Calculated properties

When C15 Ir2Ho is calculated with r2SCAN, the fully quasi-harmonic mean linear thermal expansivity at T = 300 K computed with r2SCAN is 8.2 ppm/K and the percentage of the positive CTE contribution offset by negative-Grüneisen modes at 300 K (r2SCAN) is 0.00 %.
When YScAl2O6 (Pmn21) is calculated with r2SCAN, the fully quasi-harmonic mean linear thermal expansivity at T = 300 K computed with r2SCAN is 7.4 ppm/K and the percentage of the positive CTE contribution offset by negative-Grüneisen modes at 300 K (r2SCAN) is 0.00 %.
We ran r2SCAN on TiBe3MgB3P3O18 (P-6c2, No. 188) and found that its fully quasi-harmonic mean linear thermal expansivity at T = 300 K computed with r2SCAN is 0.5 ppm/K, its percentage of the positive CTE contribution offset by negative-Grüneisen modes at 300 K (r2SCAN) is 82 %, its r²SCAN coefficient of thermal expansion along the direction of lowest expansion at 300 K is 0.0 ppm/K and its largest principal thermal expansion coefficient at 300 K calculated with r2SCAN is 0.8 ppm/K.
We ran r2SCAN on SnInAu2ScTh (P-4m2, No. 115) and found that its fully quasi-harmonic mean linear thermal expansivity at T = 300 K computed with r2SCAN is 10.6 ppm/K and its percentage of the positive CTE contribution offset by negative-Grüneisen modes at 300 K (r2SCAN) is 0.00 %.
When Nb6BiSb (Pm-3) is calculated with r2SCAN, the fully quasi-harmonic mean linear thermal expansivity at T = 300 K computed with r2SCAN is 7.7 ppm/K and the percentage of the positive CTE contribution offset by negative-Grüneisen modes at 300 K (r2SCAN) is 0.00 %.